Relaxed structures from a DFT study of Ni(CH2CHCH2)Cp adsorbed on Ni/Si-terminated NiSi(111) precovered with 2.6 Si per nm²

They can include metastable forms and reference structures, such as a clean host or a free molecule. Learned potentials proposed many of the starting structures, and made any amorphous part.

A slab (C8H10Ni43Si51), relaxed in rev-vdW-DF2 with the first 51 atoms held:
112
Lattice="12.2077 0 0 -3.6401 9.4845 0 0 0 27.5" pbc="T T F"
Si 10.925 0.632 6
Si 5.643 3.794 6
Si 0.36 6.955 6
Ni 10.224 2.833 6.214
Ni 4.942 5.995 6.214
Ni -0.341 9.156 6.214
Si 5.426 0.475 6.349
Si 0.144 3.637 6.349
Si 7.069 6.798 6.349
Si 1.746 1.488 6.425
Si 8.671 4.65 6.425
Si 3.389 7.811 6.425
Ni 3.874 2.291 6.56
Ni -1.409 5.453 6.56
Ni 5.516 8.614 6.56
Si 8.455 1.331 6.774
Si 3.172 4.492 6.774
Si -2.11 7.654 6.774
Ni 6.365 2.25 7.511
Ni 1.083 5.412 7.511
Ni 8.008 8.573 7.511
Ni -0.119 1.743 7.78
Ni 6.806 4.905 7.78
Ni 1.523 8.066 7.78
Si 9.998 2.662 8.517
Si 4.716 5.824 8.517
Si -0.567 8.985 8.517
Ni 2.372 1.702 8.731
Ni 9.297 4.863 8.731
Ni 4.015 8.025 8.731
Si 6.102 0.357 8.942
Si 4.499 2.505 8.866
Si 0.82 3.518 8.942
Si -0.783 5.667 8.866
Si 7.745 6.68 8.942
Si 6.142 8.828 8.866
Ni 8.229 1.16 9.077
Ni 2.947 4.321 9.077
Ni -2.336 7.483 9.077
Si 0.603 0.2 9.291
Si 7.528 3.361 9.291
Si 2.246 6.522 9.291
Ni 10.721 1.119 10.028
Ni 5.438 4.28 10.028
Ni 0.156 7.441 10.028
Ni 4.236 0.612 10.296
Ni -1.046 3.773 10.296
Ni 5.879 6.934 10.296
Si 2.147 1.531 11.033
Si 9.072 4.692 11.033
Si 3.789 7.854 11.033
Ni 6.729 0.575 11.24
Ni 1.462 3.721 11.189
Ni 8.375 6.887 11.209
Si 8.858 1.344 11.407
Si 3.585 4.516 11.431
Si -1.713 7.639 11.423
Si 5.169 2.379 11.479
Si -0.12 5.53 11.475
Si 6.824 8.705 11.453
Ni 0.388 0.03 11.623
Ni 7.309 3.197 11.628
Ni 2.023 6.341 11.592
Si -0.309 2.231 11.801
Si 6.612 5.398 11.783
Si 1.351 8.552 11.793
Ni 9.822 3.115 12.482
Ni 4.508 6.314 12.534
Ni -0.752 9.422 12.453
Ni 4.953 8.903 12.823
Ni 3.306 2.578 12.883
Ni -1.971 5.726 12.946
Si 1.231 3.573 13.449
Si 8.139 6.723 13.495
Si 6.518 0.363 13.579
Ni 0.439 5.685 13.729
Ni 7.358 8.835 13.741
Ni 5.698 2.484 13.754
Si 9.608 1.232 13.988
Ni -0.42 1.845 14.039
Si 7.873 2.942 13.974
Si 4.299 4.391 14.03
Ni 6.467 5.025 13.986
Si 2.605 6.155 13.978
Si -0.981 7.573 14.029
Ni 1.188 8.169 14.002
Si -2.668 9.302 14.026
Si 4.097 0.857 14.324
Si 5.802 7.228 14.341
Si -1.047 4.033 14.409
Si 8.836 4.904 14.823
Si 1.948 1.807 14.895
Si 3.634 8.077 14.969
H 8.688 2.509 16.446
Ni -0.962 3.305 16.531
H 1.399 4.801 16.453
C 1.907 2.59 16.656
C 9.024 5.317 16.678
H 9.658 6.219 16.758
H 2.979 2.787 16.883
C 1.083 3.84 16.857
H 8.025 5.596 17.066
C 9.367 2.833 17.237
C 9.608 4.18 17.483
C 1.307 1.638 17.648
H 1.583 0.586 17.724
H 9.555 2.09 18.018
C 0.311 3.69 18.028
C 0.402 2.289 18.435
H 9.969 4.467 18.476
H -0.059 4.496 18.66
H -0.161 1.843 19.254
